First-principles data

We ran TM on V3P [Pm-3n] and found that its ΔE_f is -0.72 eV atom⁻¹. We ran BEEF-vdW on Co4HfZrGe4 [Cmmm] and found that its volume per atom is 14.7 Å3/atom. We ran r²SCAN+D3(BJ) on Sc2Br4ICl [Cm] and found that its minimum optical phonon frequency ω_min at the Γ point (imaginary modes negative) is 51.72 1/cm. We ran DFT (PBEsol) on LaAlTa2O8 [P2/m] and found that its volume per atom is 12.2 Å3/atom. When MgRuO4 [Pnc2] (+1.6% (001) biaxial strain) is calculated with r2SCAN meta-GGA, the a-axis lattice constant is 5.110 angstrom, the lattice constant b is 4.567 angstrom, the c-axis length is 5.476 angstrom, the mass density is 4.921 g/cm³, the mean NN distance is 1.890 angstrom and the shortest Mg nearest-neighbour distance is 2.025 angstrom. When MgLa2InN [P4/mmm] is calculated with DFT (PBEsol), the bulk modulus B_0 is 73 GPa. We ran r2SCAN meta-GGA on LaNiO4 [P-1] and found that its largest on-site spin moment is 0.791 Bohr magnetons. We ran DFT-LDA on Mn4ZnAl [Cmmm] and found that its electronic density of states near the Fermi level (within about 0.2 eV) is 0.844 states/eV per atom. When InGaAlAs3 [P3m1] (uniaxial [0001] strain of +3%, laterally clamped) is calculated with r2SCAN meta-GGA, the mean NN distance is 2.519 angstrom, the shortest In nearest-neighbour distance is 2.600 angstrom and the maximum distance from In to its first-shell neighbors is 2.692 angstrom. When CsK2InCl6 [R3] (+2% (0001) biaxial strain, out-of-plane dimension fixed) is calculated with HSE06 hybrid DFT, the calculated direct band gap is 5.275 eV. We ran PET-MAD-S 1.6+D3(BJ) (machine-learned potential) on Cd2Hg3STe4 [Cm] (-2.4% uniaxial strain parallel to [010]) (remark: without LO-TO splitting) and found that its highest Γ-point phonon frequency is 257 1/cm. We ran r²SCAN+D3(BJ) on KH2I [Pmmn] (remark: doubtful: it includes the strain energy of another functional's geometry) and found that its ΔE_f is -0.92 eV atom⁻¹. We ran DFT (PBEsol) on ordered Cd0.8Mg0.2Te [I-4m2] and found that its volume per atom is 34.0 Å3/atom. We ran r²SCAN+D3(BJ) on WMo3Se4Te4 [P3m1] (+1.12% shear strain between [1-100] and [11-20]) and found that its E_strained − E_unstrained is 0.557 meV/atom and its shear stress is 0.698 GPa. When Mg2ZrN2 [P-3m1] (-1% uniaxial strain parallel to [0001]) is calculated with HSE06 hybrid DFT, the electronic density of states near the Fermi level (within about 0.2 eV) is 0.168 states/eV per atom, the E_strained − E_unstrained is 1.051 meV/atom and the uniaxial tensile stress (negative in compression) is -2.437 GPa. We ran r2SCAN meta-GGA on YZr3 [P-6m2] and found that its e-ph resistivity at 300 K (I ∥ ab) is 77.47 μΩ-cm, its phonon-induced electrical resistivity in the c direction at 300 K is 171.7 μΩ-cm, its electron-phonon coupling parameter is 0.552 and its electron MFP at 300 K is 2.615 nm. We ran DFT-LDA on Na2TeCl2Br4 [I4/m] and found that its ΔE_f is -1.19 eV atom⁻¹. When Zr2PS2 [C2/m] is calculated with optPBE-vdW, the volume per atom is 21.6 Å3/atom. When HgTl2F2 [I4/mmm] is calculated with DFT (PBEsol), the calculated band-gap energy is 0.63 eV. When 4H-Ag [P63/mmc] (+1% biaxial strain in the (0001) plane) is calculated with DFT-LDA (remark: doubtful), the E_strained − E_unstrained is 1.965 meV/atom. When VGa [Cmcm] (+1.5% biaxial strain in the (001) plane, other dimensions held) is calculated with CHGNet 0.3.0 (machine-learned potential) (remark: without LO-TO splitting), the highest Γ-point phonon frequency is 231 1/cm. When TiRuPt [P6_3/mmc] is calculated with r2SCAN meta-GGA, the mass density is 12.89 g/cm³, the mean NN distance is 2.575 angstrom, the a-axis lattice constant is 4.360 angstrom, the c-axis length is 5.382 angstrom and the average Ru-site bond length (14 nearest neighbors) is 2.831 angstrom. When SrPtP [P-6m2] is calculated with r2SCAN meta-GGA, the ΔE_f is -1.25 eV atom⁻¹. When AuBiO4 [I-4] is calculated with DFT (PBEsol), the minimum optical phonon frequency ω_min at the Γ point (imaginary modes negative) is 120.3 1/cm.